DFT results

- rock-salt SiC: MACE-MPA-0 (machine-learned potential) E_form 0.5 eV/atom [experimental value: SiC (phase not stated): formation enthalpy = -65.3 kJ/mol (298 K)]